DFT results

a-InGaZnO₄ cooled at a rate of 270 × 10¹² K/s, In atom (bonded to 6 O; 2.65 Å from the defect) at interstitial H (charge +1; as a hydroxyl; nearest metals Zn at 2.6 Å, In at 2.6 Å, In at 2.7 Å, Ga at 3.4 Å and Ga at 3.4 Å) | LAK on r2SCAN geometries (remark: such values missed their lab check, which had only other elements; a learned potential made the glass; the sign means little, as η is near 1) | C_Q (e²qQ/h) of ¹¹⁵In -145 MHz